DFT results

W migration along the Σ9 (221)[1-10] symmetrical tilt grain boundary in fcc Ir / RPBE (remark: the same calculation in r2SCAN missed its lab check) / ΔE_sub of W relative to the most stable W state there 0.00 eV / relative energy of the substitutional W–vacancy pair on Ir sites, referenced to the most stable W state there 1.20 eV / relative energy of the W interstitial or interstitialcy, referenced to the most stable W state there 2.63 eV
adsorbate-free bixbyite Y2O3(111), etch step *OH + *OH → *O + H2O(g) (H2O forming from OH and a neighbouring OH; once the site has reacted with 2 HBr), A_cell = 1.94 nm² / rev-vdW-DF2//r²SCAN+rVV10 (remark: not checked against measurements; a better way to the gas may need less; the initial surface may have a lower form; the saddle may be that of another motion) / overall energy barrier (largest increase from any state to a subsequent one, including desorption) 3.28 eV
H_O (one H on an O site) in amorphous In-Sn-Zn oxide with In:Sn:Zn = 3:1:2, average over sites / r²SCAN + transition-state theory (remark: a learned potential made the glass; not checked against measurements; only 6 of 12 sites gave a value; in r2SCAN it would probably ionise first at some sites) / log10(rate/s⁻¹) at T = 100 °C, metal-bound H hopping to another metal by the lowest-barrier path, charge +1 -4.0 / log10(rate/s⁻¹) at T = 250 °C, metal-bound H hopping to another metal by the lowest-barrier path, charge +1 0.9 / log10(rate/s⁻¹) at T = 400 °C, metal-bound H hopping to another metal by the lowest-barrier path, charge +1 3.6
bare Rh(111) surface, band of the Mo-O stretch of O bonded to Mo and Rh (one mode per cell) at the reacting site after the step MoO2Cl* → MoO2* + Cl* (earlier: MoO2Cl2 dissociates at its bond to Cl), 1.0 nm² per periodic cell / rev-vdW-DF2 (remark: such values missed their lab check in r2SCAN+rVV10; the product may have lower forms) / ω_harm 756 cm^-1
a free-standing (201) film of 8 cation layers cut from antipolar orthorhombic (Pbca) Hf0.5Zr0.5O2, indexed on a 10.0 × 5.2 × 5.1 Å cell, Hf and Zr in alternate planes, with 3 H2O taken up on each face per 75 Å² cell / r²SCAN+rVV10 (remark: not checked against measurements; sensitive to the arrangement of H) / mean QTAIM charge of the cations in cation plane 1 from the surface with the higher vacuum level 2.64 e / mean QTAIM charge of the cations in cation plane 2 from the surface with the higher vacuum level 2.67 e / mean QTAIM charge of the cations in cation plane 3 from the surface with the higher vacuum level 2.67 e / mean QTAIM charge of the cations in cation plane 4 from the surface with the higher vacuum level 2.67 e / mean QTAIM charge of the cations in cation plane 5 from the surface with the higher vacuum level 2.67 e / mean QTAIM charge of the cations in cation plane 6 from the surface with the higher vacuum level 2.67 e
amorphous InGaO_x (In/Ga = 1/5), O atom (bonded to 1 In and 2 Ga; 3.13 Å from the defect) at an O vacancy holding one H (charge -1; as H on metal; the missing O was bonded to 1 In and 2 Ga; nearest metals Ga at 1.3 Å, Ga at 2.0 Å, In at 2.2 Å, Ga at 3.5 Å and Ga at 3.6 Å) / r2SCAN (remark: not checked against measurements; a learned potential made the glass; metals trap two of the electrons, and in HSE06 such forms are almost never as stable as charge +1; without the cell's charged background, about 0.2 eV higher per unit of positive charge; with the core hole its sign may differ) / O 1s binding energy shift without final-state effects, relative to the O average in the defect-free film -0.30 eV / O 1s BE shift (initial state only, same atom, defective minus pristine) -0.04 eV
(111) surface of germanium with every outermost atom terminated by a single hydrogen atom, etch step (*Ge)Si(OH)3 + HF(g) → *GeH + SiF(OH)3(g) (HF breaking the last Si-Ge back bond), A_cell = 1.25 nm² / r²SCAN+rVV10 (remark: this method missed its lab check on barriers) / activation barrier relative to the adsorbed reactants 1.50 eV / transition-state energy relative to the separated reactants 0.96 eV / reverse activation energy relative to the adsorbed products 2.37 eV
adjacent Re_Mo–O_Se complex in free-standing monolayer 2H-MoSe2 / rev-vdW-DF2 / ground-state charge for electron chemical potential at midgap 1 e
bare C54-TiSi2(001), O atom (bonded to C and Ti; one of 2 alike) of intact adsorbed Ti(OiPr)4, coverage 0.64 per nm² / r²SCAN ΔSCF on r²SCAN+rVV10 geometries (remark: not checked against measurements; the thin slab distorts; the surface is metastable, as it has a lower form) / core-level O 1s binding-energy shift (relative to O bonded to C and Ti in gaseous Ti(OiPr)4, after adding the adsorbate-free surface's work function) -1.74 eV / initial-state part of the O 1s shift (relative to O bonded to C and Ti in gaseous Ti(OiPr)4, after adding the adsorbate-free surface's work function) 0.22 eV / final-state (screening) part of the O 1s shift (relative to O bonded to C and Ti in gaseous Ti(OiPr)4, after adding the adsorbate-free surface's work function) -1.96 eV
O vacancy decorated with 2 H atoms near the amorphous SiO2/amorphous InGaZnO4 interface, d_int = 2.2 Å (in a-InGaZnO4, from interface #2) / HISS (remark: one site in one model; the defect moves or rebonds away from this site; an unsure charge correction; a lower structure may be missing; the passivant doesn't stay bonded at the defect; includes a wider rearrangement of the stack; not checked against measurements) / binding energy of 2 H relative to free atoms (positive = bound), in charge state +2 before and after 5.07 eV
cadmium telluride, In atom occupying a Cd lattice site / HSE06 (remark: this method missed its lab check) / max. stable charge state q 1 e / q_min (lowest stable charge state) 0.00 e
fluorinated TiO2 anatase (101), 5.2 terminal and 5.2 bridging F atoms per nm², etch step *TiF + HCl(g) → *TiF-Cl + H (on 1 O), where Cl is shared with Ti (HCl splitting its H-Cl bond), at a site with one Ti that starts bonded to O at 1.86, O at 1.93, O at 1.93, O at 1.96, O at 2.00 and F at 1.98 Å, 1.16 nm² cell / rev-vdW-DF2//r²SCAN+rVV10 (remark: not checked against measurements) / reactant adsorption energy (negative if bound) -0.18 eV / E_rxn (product minus isolated reactants) 1.16 eV
Si0.5Ge0.5(100)-(2×1), with one Cl on each dimer atom, surface Si atom (bonded to Cl and 2 Ge, and to O of the adsorbate; 1.7 Å below the adsorbate-free surface's top heavy atom) beside adsorbed atomic O, coverage 0.82 per nm² / HSE06 ΔSCF on r²SCAN+rVV10 geometries (remark: one random arrangement of the alloy; a bond of the surface opens) / EB(Si 2p3/2) (adsorbate-free surface E_vac = 0, calibrated to one experimental line) 106.99 eV / Si 2p3/2 core-level shift with respect to the substrate line 1.56 eV
AlH3(N(CH3)3) adsorbed on Al/Sc-terminated Al3Sc(111) precovered with 2.5 Me-amd per nm², 2.03 nm² cell, Me-amd: N,N'-dimethylacetamidinate / rev-vdW-DF2 (remark: this method missed its lab check on clean surfaces; the layer rearranges into a higher form than its reference, and a lower one may exist; it may split as it lands) / adsorbate binding energy (negative = attractive) -1.09 eV
HfO2 (amorphous, 6.7 surface F per nm²), surface Hf atom (bonded to 5 O and F, and to Cl of the adsorbate; 3.4 Å below the adsorbate-free surface's top heavy atom) beside intact adsorbed TaCl5, adsorbate coverage of 0.84 per nm² / r²SCAN ΔSCF on r²SCAN+rVV10 geometries (remark: its lab check passed, but had no case like this; one small patch, and a learned potential made the glass; the surface is metastable, as it has a lower form; less sure for a transition metal in a compound) / Hf 4f7/2 core-level shift with respect to the substrate line 0.55 eV / Hf 4f7/2 BE shift from the substrate line (initial-state part only) 0.55 eV / final-state contribution to the Hf 4f7/2 core-level shift relative to the substrate peak 0.00 eV
monoclinic ZrO2, space group P21/c, with Ge on 6.25% and Sn on 6.25% of cation sites, 0 GPa, Zr28Ge2Sn2O64 quasirandom supercell, single configuration / PBEsol / orientationally averaged static dielectric constant, clamped cell 20.5 / smallest principal component of the clamped static dielectric tensor 16.9 / intermediate principal value of the clamped static dielectric tensor 20.5 / highest principal component of the static clamped-strain permittivity 24.3